Simulation summary

1. Ag2CdSiSeS3 [Cm]: r²SCAN B/G 3.60, longitudinal sound velocity 4.11 km/s, transverse speed of sound 1.85 km/s, vm 2.09 km/s, θ_Debye 219 K, lower limit of lattice thermal conductivity 0.54 W/m-K
2. AsSeY2 [I4_1/amd]: r²SCAN (remark: metallic, and in good metals electrons carry most of the heat) B/G 1.53, longitudinal sound velocity 5.21 km/s, transverse speed of sound 3.08 km/s, vm 3.41 km/s, θ_Debye 351 K, lower limit of lattice thermal conductivity 0.75 W/m-K
3. strontium palladium copper nitride Sr2PdCuN [P4/mmm]: r²SCAN B/G 1.83, longitudinal sound velocity 4.50 km/s, transverse speed of sound 2.53 km/s, vm 2.81 km/s, θ_Debye 305 K, lower limit of lattice thermal conductivity 0.70 W/m-K
4. strontium calcium oxide SrCa4O5 [C2/m]: r²SCAN B/G 1.47, longitudinal sound velocity 7.47 km/s, transverse speed of sound 4.47 km/s, vm 4.94 km/s, θ_Debye 604 K, lower limit of lattice thermal conductivity 1.5 W/m-K
5. copper cadmium gallium selenide CuCd2GaSe4 [I-42m]: r2SCAN+rVV10 B/G 3.04, longitudinal sound velocity 3.97 km/s, transverse speed of sound 1.90 km/s, vm 2.13 km/s, θ_Debye 218 K, lower limit of lattice thermal conductivity 0.51 W/m-K
6. intermetallic RhPtGa [Pnma]: r²SCAN (remark: metallic, and in good metals electrons carry most of the heat) B/G 2.98, longitudinal sound velocity 4.73 km/s, transverse speed of sound 2.28 km/s, vm 2.56 km/s, θ_Debye 314 K, lower limit of lattice thermal conductivity 0.88 W/m-K
7. C30H28CuN8O6S2 [P-1]: r2SCAN+rVV10 B/G 2.96, longitudinal sound velocity 3.35 km/s, transverse speed of sound 1.62 km/s, vm 1.82 km/s, θ_Debye 251 K, lower limit of lattice thermal conductivity 0.79 W/m-K
8. V8Ga4CN3 [P-3m1]: r²SCAN (remark: metallic, and in good metals electrons carry most of the heat) B/G 1.39, longitudinal sound velocity 6.73 km/s, transverse speed of sound 4.08 km/s, vm 4.51 km/s, θ_Debye 593 K, lower limit of lattice thermal conductivity 1.6 W/m-K